Simulation summary

## tetragonal CoPd2Al3 in P4/mmm, no. 123, Ru substituting for Co, on 1 of 4 sublattice sites
PBEsol results
substitution energy: -0.40 eV

## hexagonal CaCu2Zn9 in P6/mmm, no. 191, Al substituting for Zn (8-fold site), on 1 of 27 sublattice sites
r2SCAN results
substitution energy: -0.22 eV

## triclinic CuInBrI3 in P1, no. 1, Ga substituting for In, on 1 of 5 sublattice sites
PET-OMat-S (machine-learned potential) results
substitution energy: 0.02 eV

## wurtzite-stannite copper zinc silicon selenide, Pb substituting for Si, on 1 of 4 sublattice sites
r2SCAN+rVV10+SOC results
remark: doubtful: it includes the strain energy of another functional's geometry
substitution energy: 1.17 eV

## tetragonal Ti6CN2 in P4_2/mnm, no. 136, P substituting for N, on 1 of 8 sublattice sites
r2SCAN results
substitution energy: 2.98 eV

## hexagonal Ca2Mg3Ir in P6_3/mmc, no. 194, La substituting for Ca, on 1 of 12 sublattice sites
r2SCAN+D3(BJ)-ATM+SOC results
remark: doubtful: it includes the strain energy of another functional's geometry
substitution energy: -0.20 eV

## CoPdAu2In in P3m1, Hg substituting for In, 1 in 6
r2SCAN+rVV10 results
substitution energy: 0.86 eV

## alpha-nickel(II) molybdate, Ta substituting for Mo (site 1 of 2), on 1 of 4 sublattice sites
r2SCAN+rVV10 results
substitution energy: -1.33 eV

## monoclinic ordered Cd0.2Zn0.8Se0.2Te0.8 in Cm, no. 8, Sb substituting for Cd, on 1 of 5 sublattice sites
MACE-MPA-0 (machine-learned potential) results
substitution energy: 2.04 eV

## MgLa2Zn in P4/mmm, Hf substituting for La, 1 in 16
r2SCAN+D3(BJ)-ATM results
substitution energy: 1.19 eV

## cubic elemental silicon in Ia-3, no. 206, substitutional Ti dopant, on 1 of 64 sublattice sites
r2SCAN results
substitution energy: 0.87 eV

## Mo2S3Se in R3m, I substituting for Se (site 1 of 2), 1 in 6
r2SCAN+D3(BJ) results
substitution energy: 1.78 eV

## trigonal HgZn5S5Se in P3m1, no. 156, Cl substituting for S (site 5 of 5), on 1 of 20 sublattice sites
HSE06 results
remark: doubtful: it includes the strain energy of another functional's geometry
substitution energy: 1.64 eV

## Ru2AlSi in P4/mmm, Cu substituting for Ru, 1 in 16
PET-MAD-S 1.6 (machine-learned potential) results
substitution energy: 0.84 eV

## cubic Pd3In in Pm-3m, no. 221, Fe substituting for Pd, on 1 of 24 sublattice sites
PET-OMat-S (machine-learned potential) results
substitution energy: 0.57 eV

## monoclinic Rb2Ag2GeS4 in C2/c, no. 15, Cd substituting for Ag (site 1 of 2), on 1 of 8 sublattice sites
HSE06 results
remark: doubtful: it includes the strain energy of another functional's geometry
substitution energy: 1.11 eV

## tetragonal BeZnSi2P4 in I-4, no. 82, Bi substituting for Zn, on 1 of 5 sublattice sites
HSE06 results
remark: doubtful: it includes the strain energy of another functional's geometry
substitution energy: 4.17 eV

## IrSn in P-3m1, Si substituting for Sn, 1 in 18
r2SCAN+rVV10 results
substitution energy: -0.74 eV

## monoclinic ordered In0.5Al0.5P in Pm, no. 6, Pb substituting for In (site 3 of 3), on 1 of 6 sublattice sites
HSE06 results
remark: doubtful: it includes the strain energy of another functional's geometry
substitution energy: 1.86 eV

## tetragonal SrLa3Zn2 in P4/mmm, no. 123, Cu substituting for Zn, on 1 of 8 sublattice sites
PBEsol results
substitution energy: 0.47 eV

## rhombohedral ordered Cd0.4Zn0.6S0.2Se0.8 in R3m, no. 160, Mg substituting for Cd (next to 3 S and 1 Se), on 1 of 8 sublattice sites
PET-OMAD-S+D3(BJ) (machine-learned potential) results
substitution energy: -1.59 eV

## HfSe3 in P21/m, Cd substituting for Se (site 2 of 3), 1 in 24
HSE06+D3(BJ) results
substitution energy: 0.41 eV

## bixbyite In2O3 in Ia-3, Bi substituting for In (site 1 of 2), 1 in 16
vdW-DF2 results
remark: doubtful: it includes the strain energy of another functional's geometry
substitution energy: 1.01 eV

## tetragonal Sr2CaInN in P4/mmm, no. 123, La substituting for Sr, on 1 of 16 sublattice sites
r2SCAN+SOC results
remark: doubtful: it includes the strain energy of another functional's geometry
substitution energy: -1.28 eV

## hexagonal Co2Al5 in P6_3/mmc, no. 194, Ag substituting for Co (12-fold site), on 1 of 8 sublattice sites
LDA results
remark: doubtful: it includes the strain energy of another functional's geometry
substitution energy: 2.03 eV

## monoclinic BaCuSi2P3 in P2_1/m, no. 11, Al substituting for Si, on 1 of 8 sublattice sites
LDA results
remark: doubtful: it includes the strain energy of another functional's geometry
substitution energy: 0.14 eV

## Sc5Pt4Zn in P4/mmm, Au substituting for Pt (next to 5 Pt, 8 Sc and 1 Zn), 1 in 16
rMS-RPBEl results
remark: doubtful: it includes the strain energy of another functional's geometry
substitution energy: 0.73 eV

## RbPt2S3 in R-3m, Co substituting for Pt (6-fold site), 1 in 8
r2SCAN results
remark: doubtful: it includes the strain energy of another functional's geometry
substitution energy: 0.84 eV

## monoclinic Pb7S3Se3Te in Cm, no. 8, Sn substituting for Pb (site 2 of 7), on 1 of 21 sublattice sites
HSE06 results
remark: doubtful: it includes the strain energy of another functional's geometry
substitution energy: 0.47 eV

## tetragonal HfPt9Sn2 in P4/mmm, no. 123, Cu substituting for Pt (site 3 of 4), on 1 of 36 sublattice sites
r2SCAN+SOC results
remark: doubtful: it includes the strain energy of another functional's geometry
substitution energy: 0.26 eV

## stannite Cu2HgSnSe4 in I-42m, Ag substituting for Cu, 1 in 8
HSE06 results
remark: doubtful: it includes the strain energy of another functional's geometry
substitution energy: 0.29 eV

## hexagonal Sc3Rh2In4 in P-6, no. 174, Al substituting for In (12-fold site), on 1 of 12 sublattice sites
r2SCAN results
substitution energy: -0.29 eV